[ωB97M-V/C-PCM//B3LYP-D4] aqueous reaction HF + H8O13Si8 (SMILES O[Si]12O[SiH]3O[SiH]4O[SiH]5O[SiH](O3)O[SiH](O[SiH](O5)O[SiH](O4)O1)O2) → H9FO13Si8 (SMILES O[SiH]1O[SiH]2O[SiH]3O[SiH](O1)O[SiH]1O[SiH](O3)O[SiH](O2)O[Si](O)(F)O1), undissociated molecules at 1 mol/L in pure water, no explicit solvent (remark: checked against only a few measurements): ΔG_rxn at 25 °C = -6.9 kJ/mol
[PBE0-D3(BJ)/SMD//B3LYP-D4] aq. reaction producing SiH2F(OH) + PH3 from HF + SiH2(OH)(PH2), undissociated molecules at 1 mol/L in pure water, no explicit solvent (remark: checked against only a few measurements; the continuum hydrates HF too weakly): ΔG_rxn at 25 °C = -104.7 kJ/mol
[r²SCAN-D4/SMD//B3LYP-D4] aq. reaction producing SiHF(SiH3)2 + GeH4 from HF + SiH(GeH3)(SiH3)2, undissociated molecules at 1 mol/L in pure water, no explicit solvent (remark: checked against only a few measurements; the continuum hydrates HF too weakly): ΔG_rxn at 25 °C = -73.2 kJ/mol
[DLPNO-CCSD(T)/CBS//B3LYP-D4 plus ωB97M-V/SMD solvation] HF + Zn(OH)(OSn(OH)3)(H2O)2 = SnF(OH)3 + Zn(OH)2(H2O)2 (aqueous, left to right), undissociated molecules at 1 mol/L in pure water, no explicit solvent (remark: checked against only a few measurements; the continuum hydrates HF too weakly): ΔG_rxn at 25 °C = -21.7 kJ/mol
[ωB97M-V/C-PCM//B3LYP-D4] reaction of Si(OH)2(NH2)(N(SiH3)2) with H2O in water to form Si(OH)3(NH2) and SiH3(NHSiH3), undissociated molecules at 1 mol/L in pure water, no explicit solvent (remark: checked against only a few measurements): ΔG_rxn at 25 °C = -42.3 kJ/mol
[ωB97M-V/SMD//B3LYP-D4] transformation of Si(OH)2(OSiH3)(CH2CH3) + H3PO4 into Si(OH)2(CH2CH3)(OP(O)(OH)2) + SiH3(OH) with H2O as the solvent, undissociated molecules at 1 mol/L in pure water, no explicit solvent (remark: checked against only a few measurements): ΔG_rxn at 25 °C = 6.6 kJ/mol, E_el(products) − E_el(reactants) = 1.1 kJ/mol
[ωB97M-V/SMD//B3LYP-D4] forward reaction of the aqueous equilibrium H2O + [BF2(OH)2]⁻ ⇌ HF + [BF(OH)3]⁻, undissociated molecules at 1 mol/L in pure water, no explicit solvent (remark: ωB97M-V favors borates' fluorination far too much, to judge by measurements; the continuum hydrates HF too weakly): ΔG_rxn at 25 °C = 54.4 kJ/mol, E_el(products) − E_el(reactants) = 61.6 kJ/mol
[ωB97M-V/SMD//B3LYP-D4] aq. reaction producing SiH3(NH2) + BF(OH)2 from HF + B(OH)2(NHSiH3), undissociated molecules at 1 mol/L in pure water, no explicit solvent (remark: ωB97M-V favors borates' fluorination far too much, to judge by measurements; the continuum hydrates HF too weakly): ΔG_rxn at 25 °C = -40.6 kJ/mol, E_el(products) − E_el(reactants) = -33.0 kJ/mol
[ωB97M-V/C-PCM//B3LYP-D4] aqueous reaction B(NH2)2(NHB(OH)2) + H3PO4 → B(NH2)3 + P(O)(OH)2(OB(OH)2), undissociated molecules at 1 mol/L in pure water, no explicit solvent (remark: checked against only a few measurements): ΔG_rxn at 25 °C = -22.5 kJ/mol
[PBE0-D3(BJ)/SMD//B3LYP-D4] the aqueous reaction NH2OH + Si(OH)3(OB(OH)2) → B(OH)2(ONH2) + Si(OH)4, undissociated molecules at 1 mol/L in pure water, no explicit solvent (remark: checked against only a few measurements): ΔG_rxn at 25 °C = -4.9 kJ/mol
[ωB97M-V/C-PCM//B3LYP-D4] aqueous reaction H2O + Si(OH)3(OSiF2(OSi(OH)3)) → Si(OH)4 + Si(OH)3(OSiF2(OH)), undissociated molecules at 1 mol/L in pure water, no explicit solvent (remark: checked against only a few measurements): ΔG_rxn at 25 °C = 6.7 kJ/mol
[DLPNO-CCSD(T)/CBS//B3LYP-D4 plus ωB97M-V/SMD solvation] aqueous reaction H3PO4 + Zn(OH)(OGa(OH)2(H2O))(H2O)2 → P(O)(OH)2(OGa(OH)2(H2O)) + Zn(OH)2(H2O)2, undissociated molecules at 1 mol/L in pure water, no explicit solvent (remark: checked against only a few measurements): ΔG_rxn at 25 °C = 25.1 kJ/mol
[r²SCAN-D4/SMD//B3LYP-D4] aq. reaction producing SiH2(OH)2 + GeH(SiH3)3 from H2O + Ge(SiH3)3(SiH2OH), undissociated molecules at 1 mol/L in pure water, no explicit solvent (remark: checked against only a few measurements): ΔG_rxn at 25 °C = -85.0 kJ/mol
[DLPNO-CCSD(T)/CBS//B3LYP-D4 plus ωB97M-V/SMD solvation] aq. reaction producing H2O + GeF2(OH)(SiH3) from H2O2 + GeHF2(SiH3), undissociated molecules at 1 mol/L in pure water, no explicit solvent (remark: checked against only a few measurements): ΔG_rxn at 25 °C = -393.4 kJ/mol
[r²SCAN-D4/SMD//B3LYP-D4] aq. reaction producing NH3 + Si(OH)2(NH2)2 from Si(OH)(NH2)3 + H2O, undissociated molecules at 1 mol/L in pure water, no explicit solvent (remark: checked against only a few measurements): ΔG_rxn at 25 °C = -52.9 kJ/mol
[LC-ωPBE-D3(BJ)/SMD//B3LYP-D4] aqueous exchange reaction with reactants H3PO4 + SiF3(OS(O)2(OH)) and products SiF3(OP(O)(OH)2) + H2SO4, undissociated molecules at 1 mol/L in pure water, no explicit solvent (remark: checked against only a few measurements): ΔG_rxn at 25 °C = -26.2 kJ/mol
[ωB97M-V/SMD//B3LYP-D4] reaction of Si(NH2)3(NHSi(NH2)3) with H2O in water to form Si(NH2)4 and Si(OH)(NH2)3, undissociated molecules at 1 mol/L in pure water, no explicit solvent (remark: checked against only a few measurements): ΔG_rxn at 25 °C = -43.6 kJ/mol, E_el(products) − E_el(reactants) = -26.8 kJ/mol
[r²SCAN-D4/SMD//B3LYP-D4] aq. reaction producing NH3 + SiF(OH)(NH2)2 from SiF(NH2)3 + H2O, undissociated molecules at 1 mol/L in pure water, no explicit solvent (remark: checked against only a few measurements): ΔG_rxn at 25 °C = -50.7 kJ/mol
[ωB97M-V/C-PCM//B3LYP-D4] aqueous reaction CH3C(O)OOH + H16OSi10 (SMILES O[Si]12[SiH2][SiH]3[SiH2][SiH]([SiH2][SiH]([SiH2]3)[SiH2]1)[SiH2]2) → CH3COOH + H16O2Si10 (SMILES O[Si]12O[SiH2][SiH]3[SiH2][SiH]([SiH2][SiH]([SiH2]3)[SiH2]1)[SiH2]2), undissociated molecules at 1 mol/L in pure water, no explicit solvent (remark: checked against only a few measurements): ΔG_rxn at 25 °C = -503.0 kJ/mol
[ωB97M-V/SMD//B3LYP-D4] aqueous reaction CH3C(O)OOH + H15FSi10 (SMILES F[Si]12[SiH2][SiH]3[SiH2][SiH]([SiH2][SiH]([SiH2]3)[SiH2]1)[SiH2]2) → CH3COOH + H15FOSi10 (SMILES F[Si]12O[SiH2][SiH]3[SiH2][SiH]([SiH2][SiH]([SiH2]3)[SiH2]1)[SiH2]2), undissociated molecules at 1 mol/L in pure water, no explicit solvent (remark: checked against only a few measurements): ΔG_rxn at 25 °C = -502.9 kJ/mol, E_el(products) − E_el(reactants) = -508.7 kJ/mol
[ωB97M-V/SMD//B3LYP-D4] reaction of Si(NH2)3(N(SiH3)2) with H2O in water to form Si(OH)(NH2)3 and SiH3(NHSiH3), undissociated molecules at 1 mol/L in pure water, no explicit solvent (remark: checked against only a few measurements): ΔG_rxn at 25 °C = -39.8 kJ/mol, E_el(products) − E_el(reactants) = -16.6 kJ/mol
[ωB97M-V/SMD//B3LYP-D4] HCl + Ga(OH)2(NHGa(OH)2(H2O))(H2O) = Ga(OH)2(NH2)(H2O) + GaCl(OH)2(H2O) (aqueous, left to right), undissociated molecules at 1 mol/L in pure water, no explicit solvent (remark: checked against only a few measurements): ΔG_rxn at 25 °C = -77.1 kJ/mol, E_el(products) − E_el(reactants) = -63.1 kJ/mol
[DLPNO-CCSD(T)/CBS//B3LYP-D4 plus ωB97M-V/SMD solvation] aq. reaction producing HCl + SiH(OH)(SiH3)2 from HOCl + SiH2(SiH3)2, undissociated molecules at 1 mol/L in pure water, no explicit solvent (remark: checked against only a few measurements): ΔG_rxn at 25 °C = -319.0 kJ/mol
[r²SCAN-D4/SMD//B3LYP-D4] aq. reaction producing SiH(OH)2(GeH3) + GeH4 from H2O + SiH(OH)(GeH3)2, undissociated molecules at 1 mol/L in pure water, no explicit solvent (remark: checked against only a few measurements): ΔG_rxn at 25 °C = -91.3 kJ/mol
[DLPNO-CCSD(T)/CBS//B3LYP-D4 plus ωB97M-V/SMD solvation] the aqueous reaction H2O + Si2H6 → SiH3(OH) + SiH4, undissociated molecules at 1 mol/L in pure water, no explicit solvent (remark: checked against only a few measurements): ΔG_rxn at 25 °C = -78.4 kJ/mol
[LC-ωPBE-D3(BJ)/SMD//B3LYP-D4] aq. reaction producing SiH3(CH2CH3) + SiF(OH)3 from HF + Si(OH)3(CH2CH2SiH3), undissociated molecules at 1 mol/L in pure water, no explicit solvent (remark: checked against only a few measurements; the continuum hydrates HF too weakly): ΔG_rxn at 25 °C = -135.8 kJ/mol
[PBE0-D3(BJ)/SMD//B3LYP-D4] aq. reaction producing GeH3(OH) + GeCl(OH)3 from H2O + GeCl(OH)2(OGeH3), undissociated molecules at 1 mol/L in pure water, no explicit solvent (remark: checked against only a few measurements): ΔG_rxn at 25 °C = -2.5 kJ/mol
[PBE0-D3(BJ)/SMD//B3LYP-D4] aq. reaction producing SiH3(OH) + Si(OH)(SiH3)(OSiH3)2 from H2O + Si(SiH3)(OSiH3)3, undissociated molecules at 1 mol/L in pure water, no explicit solvent (remark: checked against only a few measurements): ΔG_rxn at 25 °C = 9.0 kJ/mol
[r²SCAN-D4/SMD//B3LYP-D4] conversion of H2O + SiF3(OGe(OH)3) to SiF3(OH) + Ge(OH)4 in water, undissociated molecules at 1 mol/L in pure water, no explicit solvent (remark: checked against only a few measurements): ΔG_rxn at 25 °C = -5.0 kJ/mol
[LC-ωPBE-D3(BJ)/SMD//B3LYP-D4] the aqueous reaction HF + SiCl(SiH3)3 → HCl + SiF(SiH3)3, undissociated molecules at 1 mol/L in pure water, no explicit solvent (remark: checked against only a few measurements; the continuum hydrates HF too weakly): ΔG_rxn at 25 °C = -6.6 kJ/mol
[ωB97M-V/SMD//B3LYP-D4] aq. reaction producing SiF2(OH)(GeH3) + H2 from SiHF2(GeH3) + H2O, undissociated molecules at 1 mol/L in pure water, no explicit solvent (remark: checked against only a few measurements): ΔG_rxn at 25 °C = -95.1 kJ/mol, E_el(products) − E_el(reactants) = -82.9 kJ/mol
[PBE0-D3(BJ)/SMD//B3LYP-D4] aq. reaction producing PH2Br + GaBrCl2(H2O) from Br2 + GaCl2(PH2)(H2O), undissociated molecules at 1 mol/L in pure water, no explicit solvent (remark: checked against only a few measurements): ΔG_rxn at 25 °C = -184.3 kJ/mol